Formula	Symmetry	Case	Theory	Result
ZrNi6In2Ga4	#191	-	DFT-HSE06	calculated band gap 0.0 eV
Ta3N5	Cmcm	-	TASK	calculated excess of the least direct gap over the band gap in TASK 0.23 eV
chalcopyrite CuBS2	-	-	the study of doping limits (r²SCAN+rVV10, against HSE06's band edges)	p-type doping limit above the valence-band top -0.81 eV; n-type doping limit below the conduction-band bottom 1.46 eV
GeSiSe4	#82	-	DFT-r2SCAN	bulk modulus 4 GPa
Mg2Zr5O12	P-1	(10-1) surface	DFT-r2SCAN	ionization potential 6.7 eV
Nd2Ni2S	R-3m	(01-15) surface	DFT-r2SCAN	surface energy 1.0 J/m²
Cs2SnSe2S	#12	-	r²SCAN+rVV10	shear modulus 5 GPa; Young's modulus 15 GPa
ScZr3C3Br2	#13	(100) slab	DFT-r2SCAN	work function 4.5 eV